Computed values

Crystal & Case & Theory & Remark & ΔZPE‡ relative to the separated gas molecule and glass host [eV] & Zero-point contribution to the energy of reaction (referenced to the isolated molecule and pristine glass) [eV] \\
\hline
amorphous InGaZnO4 & reaction Ga-O + NH3 → Ga-NH2 + H-O of one molecule with one Ga-O bond, at one 1.85 Å bond picked for a low product, with the attacked Ga bonded to 5 O, and the leaving O to 1 Ga and 2 In at angles of 97° and 150° to the bond & r²SCAN+rVV10 & a learned potential made the glass; other bonds change too; the attacked bond doesn't fully break; includes a lasting rearrangement of the glass & 0.00 & 0.12 \\